Simulation summary

[DFT-r2SCAN] triclinic SiO2 (P1), C dopant on an O site (site 3 of 8), 1-in-32 replacement (remark: doubtful: it includes the strain energy of another functional's geometry): substitution energy = 7.93 eV
[r2SCAN+rVV10] monoclinic Co3Ni4Al7 (Pm), neutral antisite Co on the Ni sublattice (site 1 of 4), 28-atom simulation cell: spin polarisation near the Fermi level = 11.61 %, net spin moment of the cell = 6.002 μB, largest spin moment on one atom = 0.990 μB